bare Cu(111), reaction HfCl4 → HfCl3* + Cl* at a full inhibitor layer of diethyl sulfide (bound by Et2S → C4H9S* + ½ H2; 2.7 per nm²), 1.48 nm² cell; rev-vdW-DF2//r2SCAN+rVV10 (remark: not checked against measurements; the inhibitors move aside, over an unknown barrier); reaction energy with the products still adsorbed, referenced to the separated reactants -0.46 eV
clean, flat bcc Mo(211) surface, surface unit cell of area 146 Å²; r2SCAN (remark: not checked against measurements); fraction of reflected electrons with conserved in-plane wavevector 1; electron interband reflection coefficient 0.16
Si(100)-(2×1), with one OH and one H on each dimer, and every OH on the same side of the row, reaction MoO2Cl2 → MoOCl2(H)* + O* (in which the surface's Si-Si bond parts, with what it took from the surface in brackets), 1.18 nm² cell, gas at 10 Pa; transition-state theory on rev-vdW-DF2//r2SCAN+rVV10 (remark: this method missed its lab check on sticking probabilities; with estimated vibrations); log10 of the surface reaction rate constant relative to the adsorbed state, k in s⁻¹, T = 250 °C 1.8
gaseous Hf(NMe2)2(NEtMe), name: bis(dimethylamido)(ethylmethylamido)hafnium; ωB97M-V//ωB97X-D3(BJ); Hf 5d character of the orbital vacated on vertical ionization 53 %; Hf 6s character of the orbital vacated on vertical ionization 35 %; weight of the vertical-ionisation hole orbital outside the span of the occupied free-atom shells 7 %; r_rms (ionized orbital, vertical ionization) 1.8 Å
SnO2 (amorphous), reaction Sn-O + HF → Sn-F + H-O of one molecule with one Sn-O bond, representative scissile bond of 2.05 Å, attacked Sn center 6-fold coordinated by O, departing O 3-fold by Sn, angled 102° and 130° from that bond; r2SCAN+rVV10 (remark: this method missed its lab check on reaction energies; a learned potential made the glass; other bonds change too; the search is unsure in glasses with a metal; the molecule falls apart with no barrier; the attacked bond doesn't fully break); product-state energy with the free molecule plus empty glass as the zero of energy (negative = more stable) 0.28 eV
surface-bound NH3 on (10-11)-oriented hexagonal MoSi2 with silicon termination; detailed balance with unit sticking on RPBE//rev-vdW-DF2 (remark: the same calculation in rev-vdW-DF2 missed its lab check on binding energies); log10 of the desorption rate constant in s⁻¹ at 200 °C 11.8; log10 of the desorption rate constant in s⁻¹ at 300 °C 12.5; log10 of the desorption rate constant in s⁻¹ at 400 °C 13.0
amorphous InGaZnO4 of low density (5.24 g/cm³), Zn atom (with a share of the trapped electrons; neighbours O at 1.91 and 1.97 Å; nearest metal In at 2.63 Å; 1.79 Å from the defect) at an O vacancy (charge 0; the missing O was bonded to 1 In and 3 Zn; nearest metals Zn at 1.8 Å, In at 1.9 Å, Zn at 2.3 Å and Zn at 2.7 Å); HSE06 on r2SCAN geometries (remark: such values missed their lab check; a learned potential made the glass); ⁶⁷Zn quadrupole coupling constant (C_Q) 41.8 MHz; quadrupolar asymmetry 0.40
polar Pca2₁ orthorhombic Hf0.5Zr0.5O2, (001)-oriented film at +1% biaxial strain, single Hf16Zr16O64 special quasirandom structure; r2SCAN+rVV10; Born effective charge Z* of Hf (average) 5.24 e; Born effective charge Z* of Zr (average) 5.33 e; Born effective charge Z* of O (average) -2.64 e
reaction AlF(OH)(g) + e⁻ → Al(OH)(g) + F⁻(g); PBE0-D3(BJ)//ωB97X-D3(BJ) (remark: not checked against measurements); thermochemical threshold Eth(0 K) 1.38 eV
rutile-structured TiO2 with In-for-Ti and Cl-for-O substitutions (1 and 1, respectively, per 8-f.u. supercell), lowest-energy configuration found, relaxed to zero stress, space group Cm; r2SCAN+rVV10 (remark: not checked against measurements); O character of the VBM 0.93; Cl character of the VBM 0.06; CBM Ti fraction 0.92; CBM O fraction 0.06
butanal adsorbed on W(110), with half a layer of O in threefold hollows (2×1), coverage 0.88 per nm², intact; vdW-DF2 (remark: not checked against measurements); E_slab+ads − E_slab − E_ads,free -1.01 eV
CoSi2 in Fm-3m, (1 1 0) face, fluorite structure, 16.9 Å thick slab, relaxed (1×1) surface cell, cleaved between atomic planes 1.88 Å apart, Co/Si-terminated on both sides; r2SCAN; WF 5.0 eV; vs experiment: CoSi2 (Fm-3m): work function = 4.62 eV (polycrystal)
gaseous HfH3(SH)⁻, doublet, anion of: trihydrido(sulfanyl)hafnium; ωB97X-D3(BJ); zero-point vibrational energy 0.627 eV; harmonic frequency of the softest vibrational mode 224 1/cm; ω_max (harmonic) 2571 1/cm
β-Si3N4 in P63/m, defect pair of C incorporated on the N sublattice and Ge incorporated on the Si sublattice (C_N–Ge_Si), charge 0, spin 1/2, on the N site with 3 Si at a mean 1.73 Å, about Cs symmetry, nucleus: N with 3 Si at 1.73 Å, 2.85 Å from the atom with the most spin, mean of 2 alike; HSE06; PAW-sphere p spin population of the atom 0.010 electrons
silanol-terminated SiO2 (α-cristobalite, (101) face) with 4.9 single ≡Si–OH sites per nm², surface O atom (bonded to H and Si, and to W of the adsorbate; donating an H bond to O; 0.1 Å below the adsorbate-free surface's top heavy atom) beside the adsorbed product of the step O-WCl4* + H2O → O-WCl3(OH)* + HCl (earlier: WCl5 binds at O-H and loses Cl as HCl), surface coverage 0.61 nm⁻²; HSE06 ΔSCF on r2SCAN+rVV10 geometries (remark: its lab check passed, but had no case like this; the product may have lower forms); O 1s XPS peak position on a binding-energy scale zeroed at the adsorbate-free surface's vacuum level and calibrated with one measured line 539.28 eV; XPS chemical shift of O 1s from the substrate component 1.33 eV
Ir(111) with a quarter monolayer of O adsorbed at fcc hollows in a (2×2) pattern, surface Ir atom (bonded to 9 Ir, and to C of the adsorbate; 1.2 Å below the adsorbate-free surface's top heavy atom; one of 2 alike) beside reacted Mo(CO)6 (split into C5MoO5 (on Ir and O) and CO (on Ir)), surface coverage 0.98 nm⁻²; r2SCAN on r2SCAN+rVV10 geometries (remark: other products may be lower); ground-state q_Bader(Ir) 0.07 e; atoms-in-molecules (AIM) charge on Ir with the core vacancy present and its charge counted -0.09 e; highest minus lowest initial-state Ir 4f7/2 core-level shift (CLS) among like atoms 0.18 eV